Simulation summary

## rhombohedral NiSb$_{15}$Si$_{16}$Te$_{48}$ [R3, #146]
r2SCAN+rVV10 results
K$_{0}$: 26 GPa

## cubic Ba$_{3}$InO [Pm-3m, #221]
DFT-r2SCAN results
K$_{0}$: 34 GPa

## Zr5NiSn3 [P63/mcm]
DFT-r2SCAN results
K$_{0}$: 117 GPa

## tetragonal BeGa$_{2}$SiN$_{4}$ [I-42m, #121]
DFT-r2SCAN results
K$_{0}$: 213 GPa

## hexagonal CaNi$_{3}$Al$_{2}$ [P6/mmm, #191]
DFT-r2SCAN results
K$_{0}$: 116 GPa

## hexagonal Mo$_{5}$Ge$_{3}$C [P6$_{3}$/mcm, #193]
DFT-r2SCAN results
K$_{0}$: 226 GPa

## orthorhombic Zr$_{4}$ON$_{3}$ [Cmmm, #65]
DFT-r2SCAN results
K$_{0}$: 239 GPa

## rhombohedral Au$_{5}$In [R32, #155]
DFT-r2SCAN results
K$_{0}$: 138 GPa

## orthorhombic MoRhP [Pnma, #62]
DFT-r2SCAN results
K$_{0}$: 254 GPa

## cubic V$_{2}$RuOs [Fm-3m, #225]
DFT-r2SCAN results
K$_{0}$: 273 GPa

## CaMgSb2 [Pnma]
r2SCAN+rVV10 results
K$_{0}$: 40 GPa

## Co3Pt7 [C2/m]
DFT-r2SCAN results
K$_{0}$: 241 GPa

## rhombohedral NaBi$_{2}$FeO$_{6}$ [R3, #146]
r2SCAN+U results
K$_{0}$: 109 GPa

## triclinic potassium dihydrogen phosphate [P-1, #2]
r2SCAN+rVV10 results
K$_{0}$: 32 GPa
lab value: KH2PO4 (tetragonal, I-42d): bulk modulus = 27 GPa (298 K, Reuss value from single-crystal elastic constants)

## Cu2CdSn3S8 [P4332]
r2SCAN+rVV10 results
K$_{0}$: 81 GPa

## monoclinic Y$_{7}$BeIn$_{8}$Te$_{16}$ [C2, #5]
DFT-r2SCAN results
K$_{0}$: 31 GPa

## C15 YbNi$_{2}$
DFT-r2SCAN results
K$_{0}$: 119 GPa

## monoclinic Bi$_{2}$Mn$_{13}$Al$_{4}$Si$_{2}$O$_{28}$ [C2/m, #12]
r2SCAN+U results
K$_{0}$: 140 GPa

## rhombohedral cobalt(II) perchlorate [R-3, #148]
DFT-r2SCAN results
K$_{0}$: 13 GPa

## RuPt8Ga7Sn8 [F-43m]
DFT-PBEsol results
K$_{0}$: 122 GPa

## orthorhombic Ga$_{2}$VO$_{4}$ [Imma, #74]
r2SCAN+U results
K$_{0}$: 200 GPa

## Sr2P2Se6 [P21/c]
r2SCAN+rVV10 results
K$_{0}$: 33 GPa

## monoclinic Mn$_{2}$FeAl$_{3}$ [C2/m, #12]
DFT-r2SCAN results
K$_{0}$: 110 GPa

## orthorhombic ScIr$_{5}$ [Cmmm, #65]
DFT-r2SCAN results
K$_{0}$: 292 GPa